Calculated properties

| Formula | Symmetry | Method | Remark | ΔE$_{mix}$ vs. Pm-3m BaTiO$_{3}$ and Pm-3m BaZrO$_{3}$ [meV per atom] |
|---|---|---|---|---|
| Ba2ZrTiO6 | P4/mmm | optB88-vdW | doubtful: it includes the strain energy of another functional's geometry | 9.168 |